Simulation summary

| Crystal | Symmetry | Case | Method | Remark | Result |
|---|---|---|---|---|---|
| PtNb2S4Se2 | C2/m | sheet, 1 layer | HSE06+D3(BJ) | doubtful: it includes the strain energy of another functional's geometry | enthalpy of formation -0.82 eV/atom |
| Zr2TiPdNi3As4 | Pm | Ir substituting for Pd, 1 in 4 | HSE06 hybrid DFT | - | computed electronic gap between occupied and empty levels 0.000 eV |
| (0001)-oriented trigonal NbK2Cl6 surface | P-3m1, trigonal | 11.3 Å thick | r2SCAN meta-GGA | - | work function Φ 4.07 eV |
| monoclinic Zn3MgS2TeSe | Pm, monoclinic | - | r2SCAN meta-GGA | - | θ_D^el 283.3 K |
| (11-20)-oriented trigonal Pb2NaRbAs2 surface | P3m1, trigonal | 8.5 Å thick | MS1 | - | E_vac − E_CBM 2.91 eV |
| BaAu2In | R-3m | La substituting for Ba, 1 in 8 | r2SCAN meta-GGA | - | a 4.777 Å; unit cell dimension c 16.59 Å; average distance from the dopant site to its 14 nearest neighbors 3.581 Å; ΔV_atom/V_atom -1.901 % |
| tetragonal ordered ScAs0.5Sb0.5 | P4/mmm, tetragonal | Se on the As site, on 1 of 8 sublattice sites | PET-OMat-S (machine-learned potential) | - | substitution energy E_sub -0.96 eV |
| hexagonal MoTaC2 | P-6, hexagonal | neutral vacancy on the Ta sublattice (site 2 of 3), supercell size: 36 atoms, reference: pure elements | r2SCAN meta-GGA | - | defect formation enthalpy ΔH_f 7.34 eV |
| Na4BaAs2 | R-3m | - | r2SCAN+SOC | doubtful: it includes the strain energy of another functional's geometry | enthalpy of formation -0.76 eV/atom |
| tetragonal ordered Ba0.5Sr0.25Ca0.25 | P4/mmm, tetragonal | Y on the Sr site, on 1 of 8 sublattice sites | BLYP | - | electronic DOS in a window of about ±0.4 eV centered on the Fermi energy 1.327 states/eV per atom |
| (0 1 0)-oriented orthorhombic GaFeGe surface | Fddd, orthorhombic | 8.5 Å thick | HSE06 hybrid DFT | - | computed band gap 0.00 eV |
| monoclinic Zn4Mg2S3Se3 | Cm, monoclinic | neutral vacancy on the Se sublattice (next to 1 Mg and 3 Zn), supercell size: 48 atoms, reference: pure elements | r2SCAN meta-GGA | - | defect formation enthalpy ΔH_f 3.89 eV |
| Pt2Si | P-62m | Ge substituting for Si (site 1 of 2), 5.56% Ge | DFT (PBEsol) | - | electronic DOS in a window of about ±0.4 eV centered on the Fermi energy 0.207 states/eV per atom |
| Fe4Sb4SeS3 | P1 | - | DFT (PBEsol) | - | mixing enthalpy with respect to P21/c FeSbSe and P21/c FeSbS 8.180 meV atom⁻¹ |
| Co8Pd | I4/mmm | Ru substituting for Co (next to 10 Co and 2 Pd), 1 in 24 | r2SCAN meta-GGA | - | electronic DOS in a window of about ±0.4 eV centered on the Fermi energy 0.796 states/eV per atom; degree of spin polarisation around E_F -64.68 %; highest spin moment of any atom 1.946 Bohr magnetons |
| CsYMnBr6 | P312 | - | r2SCAN meta-GGA | - | magnetization M 0.56 μ_B/atom |
| trigonal Al2V3HfC2 | P3m1, trigonal | - | rev-vdW-DF2 | - | electronic DOS in a window of about ±0.4 eV centered on the Fermi energy 0.531 states/eV per atom |
| Hf2TaC2N | P3m1 | - | DFT (PBEsol) | - | enthalpy of formation -1.16 eV/atom |
| triclinic Li4Ge2S3O3 | P1, triclinic | - | PBEsol0 | doubtful: it includes the strain energy of another functional's geometry | mixing enthalpy with respect to Imm2 Li2GeO3 and Imm2 Li2GeS3 143.6 meV atom⁻¹ |
| Cu5Ag4 | I4/mmm | - | WC | - | electronic DOS in a window of about ±0.4 eV centered on the Fermi energy 0.275 states/eV per atom |
| (1 1 0)-oriented tetragonal Ni2PtRu surface | P4/mmm, tetragonal | 7.4 Å thick | DFT (PBEsol) | - | work function Φ 5.24 eV |
| RbVCl6 | C2/m | - | DFT (PBEsol) | - | enthalpy of formation -1.30 eV/atom |
| (11-20)-oriented trigonal RhRb2F6 surface | P-3m1, trigonal | 8.8 Å thick | r2SCAN meta-GGA | - | average nearest-neighbor distance 2.118 Å; film thickness measured between the outermost atomic centers 8.424 Å; min. internuclear distance 1.866 Å |
| (0 1 0)-oriented orthorhombic CuV9 surface | Cmmm, orthorhombic | 7.9 Å thick | r2SCAN meta-GGA | - | work function Φ 4.59 eV |